{"compound": "Ta4WN5", "space_group": "P-6m2", "system": "+2% uniaxial strain along [0001]", "method": "LAK", "density of states within about 0.2 eV of the Fermi level [states/eV per atom]": 0.235}
{"compound": "cubic Ta3Hg", "space_group": "Pm-3m, cubic", "method": "DFT (PBE)", "density of states within about 0.2 eV of the Fermi level [states/eV per atom]": 1.239, "mean Fermi velocity [10⁵ m/s]": 3.708}
{"compound": "L12 ScIr3", "space_group": "Pm-3m, cubic", "method": "vdW-DF-C09", "density of states within about 0.2 eV of the Fermi level [states/eV per atom]": 0.994, "mean Fermi velocity [10⁵ m/s]": 4.248}
{"compound": "delta′-NbN", "system": "+0.5% biaxial strain in the (0001) plane", "method": "DFT (PBE)", "density of states within about 0.2 eV of the Fermi level [states/eV per atom]": 0.205, "mean Fermi velocity [10⁵ m/s]": 4.746, "energy relative to the unstrained cell [meV/atom]": 1.191, "mean in-plane stress, positive in tension [GPa]": 3.362}
{"compound": "trigonal PbSi4C4Sn", "space_group": "P3m1, trigonal", "system": "on the lattice of GeSi4C4Sn", "method": "DFT (PBE)", "density of states within about 0.2 eV of the Fermi level [states/eV per atom]": 0.307}
{"compound": "trigonal CoGe2", "space_group": "P-3m1, trigonal", "system": "at 4 GPa", "method": "r²SCAN+rVV10", "density of states within about 0.2 eV of the Fermi level [states/eV per atom]": 0.571, "mean Fermi velocity [10⁵ m/s]": 4.196}
{"compound": "tetragonal PdNiAl4", "space_group": "P4/mmm, tetragonal", "method": "SCAN", "density of states within about 0.2 eV of the Fermi level [states/eV per atom]": 0.439}
{"compound": "tetragonal ScGaAl2As4", "space_group": "P4/mmm, tetragonal", "method": "DFT (r2SCAN)", "density of states within about 0.2 eV of the Fermi level [states/eV per atom]": 0.297}
{"compound": "cubic Fe", "space_group": "Fm-3m, cubic", "method": "RPBE", "remark": "doubtful", "density of states within about 0.2 eV of the Fermi level [states/eV per atom]": 1.622, "mean Fermi velocity [10⁵ m/s]": 3.743}
{"compound": "TiW", "space_group": "Cmmm", "system": "-3% uniaxial strain along [010]", "method": "WC", "density of states within about 0.2 eV of the Fermi level [states/eV per atom]": 1.391, "mean Fermi velocity [10⁵ m/s]": 4.068}
{"compound": "HfZrBi2Br2", "system": "sheet", "method": "LDA (VWN)", "density of states within about 0.2 eV of the Fermi level [states/eV per atom]": 0.521}
{"compound": "TiNb2TaC4", "space_group": "P2/m", "method": "rSCAN", "density of states within about 0.2 eV of the Fermi level [states/eV per atom]": 0.337}
{"compound": "cubic Ta6AlSi", "space_group": "Pm-3, cubic", "method": "DFT (LDA)", "density of states within about 0.2 eV of the Fermi level [states/eV per atom]": 1.290}
{"compound": "trigonal SrAl2Si2", "space_group": "P-3m1, trigonal", "method": "DFT (r2SCAN)", "density of states within about 0.2 eV of the Fermi level [states/eV per atom]": 0.083}
{"compound": "Ge2Ga2Te5", "space_group": "P-3m1", "method": "DFT (LDA)", "density of states within about 0.2 eV of the Fermi level [states/eV per atom]": 0.385}
{"compound": "cubic K2TaCl6", "space_group": "Fm-3m, cubic", "method": "AM05", "density of states within about 0.2 eV of the Fermi level [states/eV per atom]": 0.826}
{"compound": "TiVSnS6", "system": "two-dimensional (2D) nanosheet, +1% biaxial strain in its plane", "method": "DFT (PBEsol)", "density of states within about 0.2 eV of the Fermi level [states/eV per atom]": 0.421, "spin polarisation near the Fermi level [%]": 31.58, "largest spin moment on one atom [μB]": 0.531, "energy relative to the unstrained cell [meV/atom]": 1.601, "mean in-plane stress, positive in tension [N/m]": 0.688}
{"compound": "WV2", "space_group": "Fd-3m", "system": "on the lattice of TaV2", "method": "DFT (r2SCAN)", "density of states within about 0.2 eV of the Fermi level [states/eV per atom]": 0.522, "shear modulus (Hill average) [GPa]": 87.77, "Young's modulus (Hill average) [GPa]": 228.8, "elastic constant C11 [GPa]": 318.7, "elastic constant C12 [GPa]": 132.1, "elastic constant C44 [GPa]": 84.25}
{"compound": "monoclinic SnSi3CGe3", "space_group": "Pm, monoclinic", "method": "SCAN", "density of states within about 0.2 eV of the Fermi level [states/eV per atom]": 0.119}
{"compound": "trigonal TiSnSe3Te", "space_group": "P3m1, trigonal", "method": "DFT (LDA)", "density of states within about 0.2 eV of the Fermi level [states/eV per atom]": 0.200}
{"compound": "Ti2NTe", "space_group": "Pmm2", "system": "on the lattice of Hf2NTe", "method": "DFT (PBE)", "density of states within about 0.2 eV of the Fermi level [states/eV per atom]": 0.806, "spin polarisation near the Fermi level [%]": -7.48, "largest spin moment on one atom [μB]": 0.410}
{"compound": "tetragonal RbLiAu2", "space_group": "P4/mmm, tetragonal", "system": "at 8 GPa", "method": "DFT (PBEsol)", "density of states within about 0.2 eV of the Fermi level [states/eV per atom]": 0.237}
{"compound": "hexagonal Li2AgNbO4", "space_group": "P-6m2, hexagonal", "method": "DFT (PBEsol)", "density of states within about 0.2 eV of the Fermi level [states/eV per atom]": 0.188}
{"compound": "Nb2AlC MAX phase", "space_group": "P6_3/mmc, hexagonal", "system": "at 3 GPa", "method": "DFT (PBE)", "density of states within about 0.2 eV of the Fermi level [states/eV per atom]": 0.396}